rhombohedral Li3MgO (R-3m)
functional: r2SCAN-L
density of states N(E) averaged over approximately EF ± 0.4 eV: 0.412 states/eV per atom

tetragonal LaCoIn5 (P4/mmm), strontium replacing lanthanum, 1 out of 4
functional: PBEsol
density of states N(E) averaged over approximately EF ± 0.4 eV: 0.456 states/eV per atom

triclinic TaW3S5Se3 (P1), neutral sulfur vacancy (site 2 of 5), cell size N_atoms = 24
functional: GFN1-xTB (tight binding)
remark: doubtful: the average over energy may be far from the value at the Fermi level itself, and can even change the other way
density of states N(E) averaged over approximately EF ± 0.4 eV: 0.139 states/eV per atom

hexagonal LaZnIn (P63mc), cadmium replacing indium, 1 out of 8
functional: vdW-DF2
density of states N(E) averaged over approximately EF ± 0.4 eV: 0.628 states/eV per atom

monoclinic MgSc2CSb (P2/m), chlorine replacing carbon, 1 out of 6
functional: HSE06
density of states N(E) averaged over approximately EF ± 0.4 eV: 0.447 states/eV per atom

rhombohedral Co5Pt2Ni (R3m), copper replacing cobalt (site 3 of 5), with 20% copper
functional: AM05
density of states N(E) averaged over approximately EF ± 0.4 eV: 1.163 states/eV per atom
degree of spin polarisation around EF: -61.85 %
total spin magnetic moment of the cell: 8.034 Bohr magnetons
max. atomic spin moment ms: 1.810 Bohr magnetons

tetragonal NbPd2Al (P4/mmm), mercury replacing aluminum, 1 out of 8
functional: PBEsol
remark: doubtful: the average over energy may be far from the value at the Fermi level itself, and can even change the other way
density of states N(E) averaged over approximately EF ± 0.4 eV: 0.609 states/eV per atom

Sc2SnO2 (I4/mmm)
functional: TPSS
density of states N(E) averaged over approximately EF ± 0.4 eV: 0.159 states/eV per atom